DFT results

Task: estimate the r2SCAN+rVV10 result for the monoclinic AsTeSe3(11-1) surface (P21/m, No. 11) (remark: perhaps lowered by a distortion).
Answer: surface energy per unit area 0.14 J/m^2

Q: What does r²SCAN give for the orthorhombic Nb5InC2(015) surface (Immm, No. 71)?
A: The surface energy per unit area is 2.28 J/m^2.

Task: estimate the r2SCAN+rVV10 result for the O1-LiTiS2(10-10) surface.
Answer: surface energy per unit area 0.86 J/m^2

Q: What does r2SCAN+rVV10 give for the orthorhombic YSc2Te(021) surface (Cmcm, No. 63)?
A: The surface energy per unit area is 1.17 J/m^2.